Computed values

When solid Mo(C5H5)(CF3)(CO)3 (CF3 has SMILES F[C-](F)F) (molecular crystal, space group P1, 1 formula unit per primitive cell) is calculated with rev-vdW-DF2, the Mo-C bond length (avg.) is 2.221 Å, the smallest intermolecular F–H separation is 2.39 Å, the smallest intermolecular F–C separation is 2.96 Å, the smallest intermolecular O–H separation is 2.52 Å and the smallest intermolecular Mo–O separation is 4.20 Å.

We ran rev-vdW-DF2 on Mo(C5H5)(CO)3H in the solid state (crystal of discrete molecules packed in P21/c, 4 f.u. in the primitive cell) and found that its Mo-C bond length (avg.) is 2.215 Å, its smallest intermolecular O–H separation is 2.36 Å, its smallest intermolecular C–H separation is 2.72 Å, its smallest intermolecular O–C separation is 3.25 Å and its smallest intermolecular Mo–O separation is 4.23 Å.